Simulation summary

1. BaRh2Zn2 (100) surface [I4/mmm, No. 139], 9.0 Å thin film: HSE06 computed energy band gap 0.0 eV
2. YSi3 [I4/mmm, No. 139]: HSE06 DOS near EF (about ±0.4 eV) 0.313 states/eV per atom
3. PtNi3Al6 (11-20) surface [P3m1, No. 156], 4.1 Å thin film: HISS (remark: doubtful: it includes the strain energy of another functional's geometry) surface energy per unit area 1.9 J m⁻²
4. CuPt-ordered InGaSb2 [R3m], neutral Sb interstitial, 28-atom cell: r2SCAN maximum host-atom displacement 1.518 Å